Calculated properties

densified SiO2 glass, reaction Si-O + H2O → Si-OH + H-O of one molecule with one Si-O bond, site selected as typical, Si–O distance 1.61 Å, first shell of 4 O for the attacked Si and 2 Si for the leaving O, Si–O–Si = 143° by transition-state theory on r2SCAN+rVV10 (remark: not checked against measurements; the glass is a bond-switching model; other bonds change too; may be several orders of magnitude too high; no tunnelling or back reaction) -> log10 of the rate per bond in s⁻¹ (in equilibrium with the gas at 1 bar, 25 °C) -22.5
an O vacancy near the interface of amorphous Al2O3 on β-Ga2O3(-201), 1.0 Å into the amorphous Al2O3 from interface 2, total charge +1, reaction: H in the O vacancy → the vacancy + H on a nearby anion by HSE06 (remark: one path at one site in one model; not checked against measurements) -> forward barrier 2.94 eV, reverse barrier 0.21 eV, reaction energy (final less initial state) 2.73 eV
w-GaN:B with B at 4.17% of cation sites, (0001)-oriented film at +3% epitaxial strain, biaxial, one Ga46B2N48 special quasirandom structure, uniform switching through the hexagonal layered (h-BN-type) phase by r2SCAN -> spontaneous polarization (half the charge switched along c) 125.5 μC/cm²
the aqueous reaction HF + GaCl2(AsH2)(H2O) → AsH3 + GaFCl2(H2O), undissociated molecules at 1 mol/L in pure water, no explicit solvent by LC-ωPBE-D3(BJ)/SMD//B3LYP-D4 (remark: checked against only a few measurements; the continuum hydrates HF too weakly) -> Gibbs energy of reaction at 25 °C -33.2 kJ/mol
the reaction CHNC(CH3)NC* → CNC(CH3)NC* + H* on Co(0001) by r2SCAN+rVV10//rev-vdW-DF2 (remark: not checked against measurements) -> reaction energy (each species adsorbed separately) -0.60 eV
bare Si(100), with buckled dimers (p(2×2)) versus amorphous Si2N2O with 1.7 NH2, 3.4 OH and 3.4 NH per nm², initial uptake of SiHCl3 with no inhibitor, precursor partial pressure 10 Pa by transition-state theory on rev-vdW-DF2//r2SCAN+rVV10 (no better than guessing on published processes) (remark: this method missed its lab check on sticking probabilities; first steps on ideal surfaces, not a film's selectivity; one patch of a glass that a learned potential made; the slab has a lower form; this approach missed its lab check on selectivity) -> log10 of the uptake rate on bare Si over that on Si2N2O (400 °C) 1.5, log10 of the uptake rate on bare Si over that on Si2N2O (500 °C) 1.5, log10 of the uptake rate on bare Si over that on Si2N2O (600 °C) 0.9
reaction Ni(cyclo[C(CHCH3)CHCHCHCH])* → Ni* + cyclo[C(CHCH3)CHCHCHCH]* on Al/Ni-terminated NiAl(110) precovered with 2.1 I per nm², slab cell with a surface area of 0.94 nm² by optB88-vdW//rev-vdW-DF2 (remark: this method puts whole depositions too far uphill) -> reaction energy (each species adsorbed separately) 0.75 eV
Si(001)-2×1 surface without adsorbates, band of the wag of SiH2 bonded to C and Ge (mixed with the rock of CH3 bonded to Si; one mode per cell) at the reacting site after the step SiH3CH3(g) → SiH2CH3* + H* (at the two atoms of one dimer (bare Si and bare Ge)), 2.4 nm² per periodic cell by PBEsol (remark: not checked against measurements; the product may have lower forms; rough, from few k-points) -> infrared intensity (per cell, summed over both in-plane directions) 28 km/mol
clean Ru(0001), tetrakis(dimethylamido)hafnium adsorbed on a full inhibitor layer of pivalic acid (bound by tBuCOOH → C5H9O2* + ½ H2; 3.8 per nm²), 1.57 nm² supercell, gas pressure 10 Pa by transition-state theory on optB88-vdW//r2SCAN+rVV10 (remark: not checked against measurements; with estimated vibrations) -> log10 of the equilibrium fractional coverage by the intact molecule, ignoring reactions (250 °C) -7.7
amorphous phase of Al2SiO5, one N2 molecule, saddle-point configuration at one model cell's migration bottleneck, inside a ring containing 4 Al, 2 Si and 6 O, centre 1.57 Å from the nearest atom of the guest-free glass, minimum guest–host distance 2.40 Å (N–O) by r2SCAN+rVV10 (remark: a learned potential made the glass; bonds of the glass change; a lower path may be missing) -> Bader charge of the molecule -0.14 e, bond length in the molecule 1.116 Å, largest displacement of an atom of the glass 0.88 Å, strain energy of the glass 1.37 eV
zinc-blende GeSi (space group F-43m), F on Ge's site by HSE06 -> distance from the F atom to its nearest neighbour, Si (charge +1) 1.66 Å, displacement of the F atom from the lattice site (charge +1) 0.90 Å, distance from the F atom to its nearest neighbour, Si (charge 0) 1.65 Å, displacement of the F atom from the lattice site (charge 0) 1.01 Å, distance from the F atom to its nearest neighbour, Si (charge -1) 1.67 Å, displacement of the F atom from the lattice site (charge -1) 1.27 Å
amorphous oxide with a metal composition of In:Ga:Zn = 2:1:2, O atom (bonded to 3 In; 2.91 Å from the defect) at an O vacancy holding one H (charge -1; as H on metal; the missing O was bonded to 3 In and 1 Ga; nearest metals Ga at 1.6 Å, In at 2.2 Å, In at 2.4 Å, In at 2.5 Å and Ga at 3.4 Å) by HSE06 on r2SCAN geometries (remark: such values missed their lab check; a learned potential made the glass; the structure isn't a minimum in HSE06; it may ionize in a larger cell; metals trap two of the electrons, and in HSE06 such forms are almost never as stable as charge +1) -> quadrupole coupling C_Q of ¹⁷O 6.32 MHz